DFT results

Formula, Symmetry, Functional, ρ [g/cc], Energy above the convex hull of competing phases [meV atom⁻¹], Cohesion energy [eV/atom]
Zn2CaSrAs3, C2/m, r2SCAN, 5.03, 3, 3.16